Simulation summary

- chalcopyrite CuBSe2 (I-42d), -1.5% biaxial strain in the (001) plane: PET-MAD-S 1.6+D3(BJ) (machine-learned potential) energy relative to the unstrained structure 3.327 meV per atom, average in-plane stress (tensile positive) -2.178 GPa
- C<sub>5</sub>N<sub>4</sub> (#161), [1-100]–[11-20] shear strain: +6.75%: rev-vdW-DF2 energy relative to the unstrained structure 1.828 meV per atom, shearing stress (τ) 0.600 GPa
- ε-Ti2N (P42/mnm), +1.2% biaxial strain in the (110) plane: GFN1-xTB (tight binding) energy relative to the unstrained structure 2.221 meV per atom, average in-plane stress (tensile positive) 2.221 GPa
- In<sub>5</sub>P<sub>2</sub>As<sub>3</sub> (#119), biaxially strained by +1.6% in the (110) plane: PET-OMat-S (machine-learned potential) energy relative to the unstrained structure 3.231 meV per atom, average in-plane stress (tensile positive) 1.138 GPa